Computed values

CF2 adsorbed on AlN(10-10), with one F on each top Al and one H on each top N (coverage 1.08 per nm², intact) was studied in r2SCAN+rVV10 (remark: at best metastable, as a reacted form is lower in r2SCAN+rVV10), where its d_min(C_ads···H_surf), nonbonded equals 2.45 angstrom and its largest Δd(C-F) on adsorption equals -0.009 angstrom.